Computed values

formula & symmetry & theory & result \\
\hline
LaPt$_{5}$ & P6/mmm & DFT (r2SCAN) & ρ 16.39 g/cm^3; E$_{hull}$ (compound itself excluded from the hull) -104 meV/atom; DOS at the Fermi level 0.67 per eV per atom \\
LaTiSbO$_{6}$ & P312 & DFT (r2SCAN) & ρ 5.48 g/cm^3; E$_{hull}$ (compound itself excluded from the hull) 8 meV/atom; cohesive energy 5.98 eV atom⁻¹ \\
orthorhombic LaTaO$_{4}$ & - & DFT (r2SCAN) & ρ 7.76 g/cm^3; E$_{hull}$ (compound itself excluded from the hull) -49 meV/atom; cohesive energy 7.39 eV atom⁻¹ \\
Co$_{3}$Ni$_{8}$ & C2/m & DFT (r2SCAN) & ρ 9.23 g/cm^3; E$_{hull}$ (compound itself excluded from the hull) 10 meV/atom; cohesive energy 4.68 eV atom⁻¹; DOS at the Fermi level 0.84 per eV per atom \\
Y3Cu2Ga & P-3m1 & DFT (r2SCAN) & ρ 5.95 g/cm^3; E$_{hull}$ (compound itself excluded from the hull) 42 meV/atom; cohesive energy 4.21 eV atom⁻¹; DOS at the Fermi level 0.54 per eV per atom \\
Ti3AuN & Pm-3m & DFT (r2SCAN) & ρ 8.44 g/cm^3; E$_{hull}$ (compound itself excluded from the hull) -71 meV/atom; cohesive energy 5.59 eV atom⁻¹; DOS at the Fermi level 0.84 per eV per atom \\
Sr3GeO5 & I4cm & r2SCAN+rVV10 & ρ 5.25 g/cm^3; E$_{hull}$ (compound itself excluded from the hull) 18 meV/atom; cohesive energy 5.50 eV atom⁻¹ \\
Cd5Te4S & I-4 & r2SCAN+rVV10 & ρ 5.65 g/cm^3; E$_{hull}$ (compound itself excluded from the hull) 12 meV/atom; cohesive energy 2.52 eV atom⁻¹ \\
BaCo(PO4)F & P212121 & r2SCAN+U+rVV10 & ρ 4.96 g/cm^3; E$_{hull}$ (compound itself excluded from the hull) -14 meV/atom \\
BaSn$_{2}$P$_{2}$ & R$\bar{3}$m & r2SCAN+rVV10 & ρ 5.29 g/cm^3; E$_{hull}$ (compound itself excluded from the hull) 5 meV/atom; cohesive energy 3.85 eV atom⁻¹ \\
Mg$_{2}$ZnS$_{3}$ & Cc & DFT (r2SCAN) & ρ 2.69 g/cm^3; E$_{hull}$ (compound itself excluded from the hull) 31 meV/atom; cohesive energy 3.71 eV atom⁻¹ \\
La$_{3}$Cu$_{2}$ & R$\bar{3}$ & DFT (r2SCAN) & ρ 6.60 g/cm^3; E$_{hull}$ (compound itself excluded from the hull) 50 meV/atom; cohesive energy 4.00 eV atom⁻¹; DOS at the Fermi level 1.02 per eV per atom \\
LaCuSbO & P4/nmm & DFT (r2SCAN) & ρ 6.87 g/cm^3; E$_{hull}$ (compound itself excluded from the hull) 17 meV/atom; cohesive energy 5.14 eV atom⁻¹; DOS at the Fermi level 0.34 per eV per atom \\
eta-Hf$_{3}$N$_{2}$ & R$\bar{3}$m & DFT (r2SCAN) & ρ 13.53 g/cm^3; E$_{hull}$ (compound itself excluded from the hull) -27 meV/atom; cohesive energy 7.40 eV atom⁻¹; DOS at the Fermi level 0.25 per eV per atom \\
NaBaTeF & P4/nmm & r2SCAN+rVV10 & ρ 4.71 g/cm^3; E$_{hull}$ (compound itself excluded from the hull) 14 meV/atom; cohesive energy 4.22 eV atom⁻¹ \\
stannite-type CuZn$_{2}$GaSe$_{4}$ & - & DFT (r2SCAN) & ρ 5.41 g/cm^3; E$_{hull}$ (compound itself excluded from the hull) 4 meV/atom; cohesive energy 3.18 eV atom⁻¹ \\